First-principles data

B6 Gd1 Ni12 in No. 166 by DFT (r2SCAN) (remark: the magnetic order is undecided) -> largest atomic magnetic moment 7.05 μB, spontaneous magnetization 0.00 T, magnitude of the spin polarisation of the Fermi-level density of states 0.00 %, lowest energy among non-FM spin configurations, referenced to FM -1 meV per magnetic atom
Mn1 Ni3 Sc1 Zr1 in No. 160 by DFT (r2SCAN) -> largest atomic magnetic moment 3.14 μB, spontaneous magnetization 0.42 T, magnitude of the spin polarisation of the Fermi-level density of states 2 %, lowest energy among non-FM spin configurations, referenced to FM 62 meV per magnetic atom
Ga2 Mn6 N1 in No. 225 by DFT (r2SCAN) -> largest atomic magnetic moment 3.14 μB, spontaneous magnetization 0.00 T, magnitude of the spin polarisation of the Fermi-level density of states 0.00 %, lowest energy among non-FM spin configurations, referenced to FM -126 meV per magnetic atom
Co4 Fe1 Ga2 V1 in No. 123 by DFT (r2SCAN) -> largest atomic magnetic moment 3.09 μB, spontaneous magnetization 0.00 T, magnitude of the spin polarisation of the Fermi-level density of states 0.00 %, lowest energy among non-FM spin configurations, referenced to FM -14 meV per magnetic atom
Cr1 Hf1 Te4 in No. 10 by r2SCAN+rVV10 (remark: the magnetic order is undecided) -> largest atomic magnetic moment 3.03 μB, spontaneous magnetization 0.18 T, magnitude of the spin polarisation of the Fermi-level density of states 36 %, lowest energy among non-FM spin configurations, referenced to FM 1 meV per magnetic atom
Ca2 Ni1 O6 Te1 in No. 14 by DFT (r2SCAN) -> largest atomic magnetic moment 1.65 μB, spontaneous magnetization 0.00 T, lowest energy among non-FM spin configurations, referenced to FM -7 meV per magnetic atom
Y3MnNi8 in R3m by DFT (r2SCAN) -> largest atomic magnetic moment 3.55 μB, spontaneous magnetization 0.34 T, magnitude of the spin polarisation of the Fermi-level density of states 41 %, lowest energy among non-FM spin configurations, referenced to FM 10 meV per magnetic atom
Ca2 Mo1 O4 in No. 61 by hybrid DFT (HSE06) -> largest atomic magnetic moment 1.00 μB, spontaneous magnetization 0.00 T, lowest energy among non-FM spin configurations, referenced to FM -73 meV per magnetic atom
Ir3 Ni5 in No. 65 by DFT (r2SCAN) -> largest atomic magnetic moment 0.72 μB, spontaneous magnetization 0.33 T, magnitude of the spin polarisation of the Fermi-level density of states 12 %, lowest energy among non-FM spin configurations, referenced to FM 7 meV per magnetic atom
Co1 O5 Ru1 Sr1 in No. 15 by r2SCAN+U -> largest atomic magnetic moment 2.71 μB, spontaneous magnetization 0.11 T, lowest energy among non-FM spin configurations, referenced to FM -254 meV per magnetic atom
MnZr15O32 in P1 by DFT (r2SCAN) (remark: the magnetic order is undecided) -> largest atomic magnetic moment 2.56 μB, spontaneous magnetization 0.07 T, lowest energy among non-FM spin configurations, referenced to FM 0.0 meV per magnetic atom
Al3 Gd2 Si4 in No. 64 by DFT (r2SCAN) (remark: the magnetic order is undecided) -> largest atomic magnetic moment 7.08 μB, spontaneous magnetization 1.00 T, magnitude of the spin polarisation of the Fermi-level density of states 18 %, lowest energy among non-FM spin configurations, referenced to FM 0.0 meV per magnetic atom
Cr8 F48 Hf1 Mo7 in No. 148 by r2SCAN+U (remark: the magnetic order is undecided) -> largest atomic magnetic moment 2.51 μB, spontaneous magnetization 0.06 T, magnitude of the spin polarisation of the Fermi-level density of states 100 %, lowest energy among non-FM spin configurations, referenced to FM -10 meV per magnetic atom
Cu1 O28 P8 Zr3 in No. 1 by DFT (r2SCAN) (remark: the magnetic order is undecided) -> largest atomic magnetic moment 1.14 μB, spontaneous magnetization 0.06 T, lowest energy among non-FM spin configurations, referenced to FM 1 meV per magnetic atom
Fe3 Ga2 Mn1 in No. 15 by DFT (r2SCAN) -> largest atomic magnetic moment 3.12 μB, spontaneous magnetization 1.54 T, magnitude of the spin polarisation of the Fermi-level density of states 11 %, lowest energy among non-FM spin configurations, referenced to FM 74 meV per magnetic atom
Al5 Co2 Hf1 in No. 139 by DFT (r2SCAN) (remark: the magnetic order is undecided) -> largest atomic magnetic moment 0.26 μB, spontaneous magnetization 0.04 T, magnitude of the spin polarisation of the Fermi-level density of states 21 %, lowest energy among non-FM spin configurations, referenced to FM 4 meV per magnetic atom
Cu12 O16 P3 Rh1 in No. 1 by DFT (r2SCAN) (remark: the magnetic order is undecided) -> largest atomic magnetic moment 0.27 μB, spontaneous magnetization 0.05 T, magnitude of the spin polarisation of the Fermi-level density of states 14 %, lowest energy among non-FM spin configurations, referenced to FM 0.0 meV per magnetic atom
rhombohedral LaFeO3 in R-3c by hybrid DFT (HSE06) -> largest atomic magnetic moment 3.97 μB, spontaneous magnetization 0.00 T, lowest energy among non-FM spin configurations, referenced to FM -227 meV per magnetic atom; vs measured: LaFeO3 (orthoferrite (perovskite), Pnma): saturation magnetisation = 0.00829 T (298 K, weak net moment of canted antiferromagnet); LaFeO3 (orthorhombic perovskite, Pnma): ordered moment = 4.4 μB (for Fe, neutron diffraction)
Cu16Mg8Ge7IrTe32 in C2 by r2SCAN+rVV10 -> largest atomic magnetic moment 0.30 μB, spontaneous magnetization 0.00 T, lowest energy among non-FM spin configurations, referenced to FM -3 meV per magnetic atom
Ag1 Cr1 F4 in No. 14 by r2SCAN+U (remark: the magnetic order is undecided) -> largest atomic magnetic moment 2.39 μB, spontaneous magnetization 0.45 T, lowest energy among non-FM spin configurations, referenced to FM 0.0 meV per magnetic atom
MnSn2Te4 in R-3m by r2SCAN+rVV10 -> largest atomic magnetic moment 4.20 μB, spontaneous magnetization 0.00 T, magnitude of the spin polarisation of the Fermi-level density of states 0.00 %, lowest energy among non-FM spin configurations, referenced to FM -20 meV per magnetic atom
Mg4ReIn8Sn3As16 in I-4m2 by r2SCAN+rVV10 -> largest atomic magnetic moment 0.49 μB, spontaneous magnetization 0.00 T, lowest energy among non-FM spin configurations, referenced to FM -7 meV per magnetic atom
Bi8 Mn1 O48 Sr16 Y7 in No. 2 by r2SCANh (remark: the magnetic order is undecided) -> largest atomic magnetic moment 3.40 μB, spontaneous magnetization 0.04 T
Ni6 Tl1 Y12 in No. 204 by DFT (r2SCAN) (remark: the magnetic order is undecided) -> largest atomic magnetic moment 0.10 μB, spontaneous magnetization 0.05 T, magnitude of the spin polarisation of the Fermi-level density of states 9 %
α-copper(II) pyroarsenate by DFT (r2SCAN) -> largest atomic magnetic moment 0.70 μB, spontaneous magnetization 0.00 T, lowest energy among non-FM spin configurations, referenced to FM -27 meV per magnetic atom
A-site-ordered perovskite CaMn3V4O12 by DFT (r2SCAN) -> largest atomic magnetic moment 3.54 μB, spontaneous magnetization 1.10 T, magnitude of the spin polarisation of the Fermi-level density of states 100 %, lowest energy among non-FM spin configurations, referenced to FM 15 meV per magnetic atom
Co2 Ge1 Sc1 in No. 225 by DFT (r2SCAN) -> largest atomic magnetic moment 1.15 μB, spontaneous magnetization 0.00 T, magnitude of the spin polarisation of the Fermi-level density of states 0.00 %, lowest energy among non-FM spin configurations, referenced to FM -31 meV per magnetic atom
Ba1 Co1 O5 Sm2 in No. 71 by r2SCAN+U (remark: 4f moments left out) -> largest atomic magnetic moment 2.46 μB, spontaneous magnetization 0.00 T, lowest energy among non-FM spin configurations, referenced to FM -53 meV per magnetic atom
Fe3 Ni8 in No. 123 by DFT (r2SCAN) -> largest atomic magnetic moment 3.19 μB, spontaneous magnetization 1.46 T, magnitude of the spin polarisation of the Fermi-level density of states 61 %, lowest energy among non-FM spin configurations, referenced to FM 22 meV per magnetic atom
Al1 Co1 Ni6 in No. 225 by DFT (r2SCAN) -> largest atomic magnetic moment 2.18 μB, spontaneous magnetization 0.72 T, magnitude of the spin polarisation of the Fermi-level density of states 70 %, lowest energy among non-FM spin configurations, referenced to FM 31 meV per magnetic atom
Cr1 F4 Na2 in No. 14 by r2SCANh (remark: the magnetic order is undecided) -> largest atomic magnetic moment 3.09 μB, spontaneous magnetization 0.53 T, lowest energy among non-FM spin configurations, referenced to FM 0.0 meV per magnetic atom
Bi2 Fe1 Ho6 in No. 189 by r2SCAN+rVV10 (remark: 4f moments left out; the magnetic order is undecided) -> largest atomic magnetic moment 2.57 μB, spontaneous magnetization 0.02 T, magnitude of the spin polarisation of the Fermi-level density of states 44 %, lowest energy among non-FM spin configurations, referenced to FM 4 meV per magnetic atom